compound & space group & case & theory & remark & result \\
\hline
orthorhombic In3PAs2 & Imm2, orthorhombic & -1.6% biaxial strain in the (001) plane & GFN1-xTB (tight binding) & - & energy difference ΔE with respect to the unstrained lattice 2.492 meV atom⁻¹; mean in-plane normal stress in the tension-positive convention -0.920 GPa \\
orthorhombic SnIn2GeP4 & Fmm2, orthorhombic & +1.5% biaxial strain in the (001) plane & PET-OMAD-S (machine-learned potential) & - & energy difference ΔE with respect to the unstrained lattice 2.633 meV atom⁻¹; mean in-plane normal stress in the tension-positive convention 1.131 GPa \\
rhombohedral strontium tin lead oxide Sr8SnPbO12 & R-3, rhombohedral & +2% uniaxial strain along [11-20], other dimensions held & PET-MAD-S 1.6+D3(BJ) (machine-learned potential) & - & energy difference ΔE with respect to the unstrained lattice 2.610 meV atom⁻¹; axial stress under uniaxial loading (tensile positive) 2.648 GPa \\
tetragonal CeCoGeH & P4/nmm, tetragonal & -2.4% biaxial strain in the (110) plane, other dimensions held & DFT (PBEsol) & - & energy difference ΔE with respect to the unstrained lattice 14.49 meV atom⁻¹; mean in-plane normal stress in the tension-positive convention -6.905 GPa \\
monoclinic C12H8AuN5O3 & C2, monoclinic & -0.75% biaxial strain in the (001) plane & r2SCAN+D4+SOC & - & energy difference ΔE with respect to the unstrained lattice 0.183 meV atom⁻¹; mean in-plane normal stress in the tension-positive convention -0.286 GPa \\
monoclinic intermetallic Au6CuAl2 & C2/m, monoclinic & +3.6% biaxial strain in the (001) plane & r2SCAN meta-GGA & doubtful & energy difference ΔE with respect to the unstrained lattice 10.97 meV atom⁻¹; mean in-plane normal stress in the tension-positive convention 3.208 GPa \\
KTaO3 & Pm-3m & -0.5% biaxial strain in the (110) plane & DFT (PBEsol) & - & energy difference ΔE with respect to the unstrained lattice 0.922 meV atom⁻¹; mean in-plane normal stress in the tension-positive convention -2.079 GPa \\
Hf3ZrO8 & I-42m & +2% biaxial strain in the (001) plane, other dimensions held & PET-OMAD-S (machine-learned potential) & - & energy difference ΔE with respect to the unstrained lattice 15.49 meV atom⁻¹; mean in-plane normal stress in the tension-positive convention 11.02 GPa \\